AMSET (on r²SCAN's bands) gives spinel In$_2$MgS$_4$ (wavelength: 355, thickness: 2000, diameter: 50, bias: 3, gap: HSE06, bands: semilocal) a μ$_n$ (photodiode) of 70.6 cm²/(V s) and a hole mobility in the photodiode of 6.9 cm²/(V s).
AMSET (on r²SCAN's bands) gives ZnHgAsI (Pna2$_1$) (wavelength: 355, thickness: 2000, diameter: 80, bias: 5, gap: HSE06, bands: semilocal) a μ$_n$ (photodiode) of 61.0 cm²/(V s) and a hole mobility in the photodiode of 9.5 cm²/(V s).
AMSET (on r²SCAN's bands) predicts that HfHg$_3$Te$_2$Br$_6$ (P$\bar{3}$m1) (wavelength: 355, thickness: 2000, diameter: 50, bias: 3, gap: HSE06, bands: semilocal) has a μ$_n$ (photodiode) of 5.0 cm²/(V s) and a hole mobility in the photodiode of 2.7 cm²/(V s).
AMSET (on r²SCAN's bands) gives CdGeSe3 (C2221) (wavelength: 470, thickness: 500, diameter: 20, bias: 1.2, gap: HSE06, bands: semilocal) a μ$_n$ (photodiode) of 134.4 cm²/(V s) and a hole mobility in the photodiode of 7.3 cm²/(V s).